a free-standing (001) film of 8 cation layers cut from polar orthorhombic (Pca21) Hf0.5Zr0.5O2 (polar axis c, Hf and Zr in alternate planes, with 2 H2O taken up on each face and 1 × (H⁺ taken off on the positive face and H⁺ added on the negative face) per 26 Å² cell) was studied in r2SCAN+rVV10 (remark: not checked against measurements; sensitive to the arrangement of H), where its vacuum level difference between the polar faces (positive minus negative) equals 0.69 eV.